Simulation summary

crystal	symmetry	case	functional	result
W2Ta3	Fmmm	-	DFT-LDA	DOS near E_F (about ±0.2 eV) 0.841 states/eV per atom
ordered Zr0.5Ti0.5O2	C2/m	(010) in-plane biaxial strain of -0.75%	GGA-PBEsol	E_strain 1.548 meV per atom; mean in-plane stress (negative in compression) -2.549 GPa